[DFT-HSE06] InB3Sb2As2 (Amm2): density of states within about 0.2 eV of the Fermi level = 0.126 states/eV per atom
[DFT-HSE06] ZrWCoSi2 (I-4m2), (110) biaxial strain, ε = -3%: density of states within about 0.2 eV of the Fermi level = 0.342 states/eV per atom, spin polarisation near the Fermi level = 1.45 %, largest spin moment on one atom = 1.919 μB
[DFT-PBEsol] NiPt5Fe2 (I4/mmm), -2.4% biaxial strain in the (001) plane: density of states within about 0.2 eV of the Fermi level = 1.076 states/eV per atom, spin polarisation near the Fermi level = -54.64 %, largest spin moment on one atom = 3.135 μB, energy relative to the unstrained cell = 18.48 meV/atom, mean in-plane stress, positive in tension = -9.467 GPa
[AM05] BaCuSn (P-6m2), with the lattice vectors of BaAuSn: density of states within about 0.2 eV of the Fermi level = 0.748 states/eV per atom, mean Fermi velocity = 3.864 10⁵ m/s